Crystal, Space group, Case, Functional, Remark, Result
"OH-covered monoclinic HfO2(-111) (2.3 terminal OH nm⁻², 2.3 bridging OH nm⁻²)", -, "band of the bend of OH bonded to two Hf (the lower in wavenumber of 2 such; one mode per cell) at the reacting site after the step O-H* + ZrCl4 → O-ZrCl3* + HCl, lateral cell size 1.3 nm²", rev-vdW-DF2, not checked against measurements; the product may have lower forms, I_IR per cell (E ⊥ surface) 14 km/mol
"EtOH adsorbed on Ge(110), with one H on each top Ge atom", -, "adsorbed without dissociation, 0.74/nm²", r2SCAN+rVV10, -, "E_def,surf 0.01 eV; adsorbate strain energy (distortion/interaction analysis) 0.00 eV; interaction energy of the strained adsorbate and surface in the distortion/interaction analysis -0.27 eV; nonlocal correlation contribution to the adsorption energy (dispersion) -0.14 eV"
WSi2, I4/mmm, S bound to the W vacancy, r2SCAN+rVV10 on rescaled r2SCAN geometries, not checked against measurements, log10 of the vacancy-to-host-atom ratio at which half of the sulfur is trapped at 100 °C -71.6; log10 of the vacancy-to-host-atom ratio at which half of the sulfur is trapped at 400 °C -40.1; log10 of the vacancy-to-host-atom ratio at which half of the sulfur is trapped at 800 °C -25.5
Al7BN8, Cm, "Ru on Al's site, an ordered alloy, on the 4b site with 4 N neighbours at a mean 1.90 Å", HSE06 hybrid DFT, -, "PL FWHM (300 K, electron capture, initial charge +1) 0.67 eV"
amorphous In-Ga-Zn oxide (In:Ga:Zn = 3:2:1), -, "In atom (with a share of the trapped electrons; neighbours O at 2.10, 2.20 and 2.21 Å; nearest metal Ga at 2.74 Å; 2.1 Å from the defect) at an O vacancy holding one H (charge -1; as H on metal; the missing O was bonded to 2 In and 2 Ga; nearest metals Ga at 1.6 Å, In at 2.1 Å, Ga at 2.2 Å, In at 2.8 Å and Zn at 3.4 Å)", LAK on r2SCAN geometries, "such values missed their lab check, which had only other elements; a learned potential made the glass; it may ionize in a larger cell; metals trap two of the electrons, and in HSE06 such forms are almost never as stable as charge +1", ¹¹⁵In NQCC (C_Q) -297 MHz; electric-field-gradient (EFG) asymmetry η 0.09
β-Ga2O3, C2/m, "Ga-site Hf paired with a Ga vacancy defect, charge 0, spin 1, on the Ga site with 4 O at a mean 1.84 Å and the Ga site with 4 O at a mean 1.84 Å, about C2h symmetry, nucleus: Ga with 6 O at 1.92 to 2.08 Å, 1.98 Å from the atom with the most spin, mean of 4 alike", HSE06 hybrid DFT, the isotropic part lacks core polarization, ⁶⁹Ga isotropic hyperfine coupling -41.7 MHz; Ga-69 dipolar hyperfine constant A_dip (A∥ = A_iso + 2A_dip) -0.29 MHz
isolated Cl adatom on Ir(100), -, -, r2SCAN+rVV10, not checked against measurements, "E_ads (vs. isolated atom, negative = bound) -3.668 eV"
"Si(100)-(2×1), with one Cl on each dimer atom", -, "one impact of a neutral 50 eV Xe atom, incident along the normal, aimed at a point 0.1 Å from the highest Si atom, on a line that passes 0.75 Å from Cl 1.9 Å above the top and 0.10 Å from Si at the top, slab at 0 K, depths below the host's highest atom, negative above it", r2SCAN molecular dynamics, "one trajectory, not a mean", projectile depth position (t = 55.3 fs) -2.01 Å; projectile depth position (t = 182.7 fs) 1.62 Å; projectile depth position (t = 365.7 fs) 0.29 Å; projectile depth position (t = 560.7 fs) -2.39 Å; projectile depth position (t = 812.7 fs) -5.81 Å